Computed values

crystal; system; method; remark; log10 of the forward rate constant in s⁻¹ at 200 °C, per site at unit coverages; log10 of the forward rate constant in s⁻¹ at 300 °C, per site at unit coverages; log10 of the forward rate constant in s⁻¹ at 400 °C, per site at unit coverages
Langmuir–Hinshelwood step MoO2I2* + H* → MoO2I* + HI* on the (110) surface of Mo precovered with 10.7 H per nm²; 1.12 nm² cell; harmonic transition-state theory on RPBE//rev-vdW-DF2; "it may split as it lands; only an estimate, as no saddle converged; may be too fast, as any rise to the separated fragments isn't counted"; -9.5; -5.5; -2.7